Computed values

Within r2SCAN+rVV10, K2PmErTe4 in P2/m is found to have a me*[010] of 0.41 m₀, a me* at 2° from a of 0.47 m₀ and an electron effective mass me* at 2° from the (001) normal of 0.79 m₀. Br₄Cl₃Nb₃S in P3m1 was studied in r2SCAN+rVV10, where its conduction-band effective mass parallel to the ab plane equals 6.4 m₀ and its c-axis electron effective mass equals 1.9 m₀. C₁₆H₂₄CoN₆O₁₂ in P1̄ was studied in r2SCAN+rVV10, where its me* at 7° from a equals 10 m₀ and its electron effective mass me* at 9° from the (001) normal equals 50 m₀. Within r2SCAN+U, manganese chromium neptunium oxide (Mn₂CrNpO₈) in Cmm2 is found to have an electron effective mass along [100] of 16 m₀ and a me*[010] of 22 m₀.